DFT results

| formula | symmetry | theory | result |
|---|---|---|---|
| BiCs2Na | Cmcm | r2SCAN shifted to the HSE06 gap + SOC | refractive index at 589 nm (along a) 2.60; refractive index at 589 nm (along b) 2.67; refractive index at 589 nm (along c) 2.50 |
| C12H16NiO2S8 | P-1 | r2SCAN+rVV10 shifted to the HSE06 gap | refractive index at 589 nm (at 46° from a) 1.86; refractive index at 589 nm (at 23° from b) 1.87; refractive index at 589 nm (at 22° from c) 2.31 |
| MnRb2Se6Zr2 | C2/m | r2SCAN+rVV10 shifted to the HSE06 gap | refractive index at 589 nm (perpendicular to the ab plane) 2.54; refractive index at 589 nm (at 23° from a) 3.44; refractive index at 589 nm (at 23° from b) 3.70 |
| CaCdCl4 | P2/m | r2SCAN+rVV10 shifted to the HSE06 gap | refractive index at 589 nm (along c) 1.75; refractive index at 589 nm (along a) 1.80; refractive index at 589 nm (along b) 1.80 |
| CuLiS3U | Cmcm | r2SCAN shifted to the HSE06 gap | refractive index at 589 nm (along a) 2.84; refractive index at 589 nm (along b) 2.39; refractive index at 589 nm (along c) 2.83 |
| BrLuO | P4/nmm | r2SCAN+rVV10 shifted to the HSE06 gap | refractive index at 589 nm (across c) 2.09; refractive index at 589 nm (along c) 1.98 |
| CmBr2F | R3m | r2SCAN+rVV10 shifted to the HSE06 gap | refractive index at 589 nm (across c) 1.97; refractive index at 589 nm (along c) 1.96 |
| Al2H12N3O12P3 | C2/c | r2SCAN shifted to the HSE06 gap | refractive index at 589 nm (along c) 1.56; refractive index at 589 nm (perpendicular to the bc plane) 1.57; refractive index at 589 nm (along b) 1.59 |
| AlH3 | R-3c | r2SCAN shifted to the HSE06 gap | refractive index at 589 nm (across c) 2.02; refractive index at 589 nm (along c) 2.05 |
| C11H18N8O3 | Pmn21 | r2SCAN+rVV10 shifted to the HSE06 gap | refractive index at 589 nm (along a) 1.76; refractive index at 589 nm (along b) 1.58; refractive index at 589 nm (along c) 1.69 |
| P4PaSr2Tb | P2/m | r2SCAN+rVV10 shifted to the HSE06 gap | refractive index at 589 nm (perpendicular to the ab plane) 3.22; refractive index at 589 nm (along b) 3.65; refractive index at 589 nm (along a) 3.81 |
| Ba2Bi2Ca | Ibam | r2SCAN shifted to the HSE06 gap + SOC | refractive index at 589 nm (along a) 4.05; refractive index at 589 nm (along b) 3.27; refractive index at 589 nm (along c) 3.46 |
| PbGaBrCl4 | C2/m | r2SCAN+rVV10 shifted to the HSE06 gap | refractive index at 589 nm (along b) 1.83; refractive index at 589 nm (at 24° from a) 1.88; refractive index at 589 nm (at 47° from c) 1.92 |
| CaSb2Te4 | R-3m | r2SCAN shifted to the HSE06 gap + SOC | refractive index at 589 nm (across c) 4.97; refractive index at 589 nm (along c) 5.27 |
| GeSn2Te3 | Pm | r2SCAN+rVV10 shifted to the HSE06 gap | refractive index at 589 nm (along b) 4.50; refractive index at 589 nm (at 42° from a) 4.44; refractive index at 589 nm (at 40° from c) 5.20 |
| Cl3O10Se2Y5 | C2/m | r2SCAN shifted to the HSE06 gap | refractive index at 589 nm (at 26° from c) 1.86; refractive index at 589 nm (along b) 1.92; refractive index at 589 nm (at 27° from a) 1.97 |